Computed values

Compound  Symmetry  System  Method  Remark  Result
LaC2  -  (110) slab, about 14 Å thick, with strontium in place of the outermost lanthanum  PBE  -  average distance from each atom to its closest neighbor 1.736 Å; thickness d from the bottommost to the topmost atom 11.31 Å; shortest interatomic distance between a substituted site and the remainder of the film 2.657 Å
(1 0 0)-oriented orthorhombic TiW surface  Cmmm  9.4 Å thick film  r2SCAN  -  specific surface energy 2.82 J/m²
normal spinel MgIn2O4  -  -  SevenNet-l3i5 (machine-learned potential)  -  ΔHf -1.88 eV/atom
hexagonal CaAgAs  P-62m  -  SevenNet-0 (machine-learned potential)  -  Hill shear modulus 21.10 GPa; VRH Young's modulus 55.99 GPa; elastic stiffness coefficient c11 76.97 GPa; elastic stiffness coefficient c12 38.20 GPa; elastic stiffness coefficient c13 41.00 GPa; elastic stiffness coefficient c33 92.22 GPa
AgCu  R-3m  (11-20) surface, 5.5 Å film  PBEsol  -  specific surface energy 1.33 J/m²
trigonal Hf3S2Se3Te  P3m1  Sb substitutional on S (Sb_S) (site 2 of 2), on 1 of 8 sublattice sites  PBE+D3(BJ)  -  unit-cell edge length a 3.694 Å; unit cell dimension c 18.31 Å; average distance from the dopant site to its 3 nearest neighbors 2.881 Å; change in cell volume per atom 0.473 %
(0 0 1)-oriented orthorhombic Mg4ZnO5 surface  Immm  7.5 Å thick film  RPBE  -  ionization potential (IP) 4.05 eV
diamond cubic Si  Fd-3m  (001) surface, 16.3 Å film, hydrogen-capped  PW91  doubtful: it includes the strain energy of another functional's geometry  excess energy per unit surface area vs. the bulk and free H2 molecules 0.468 J/m²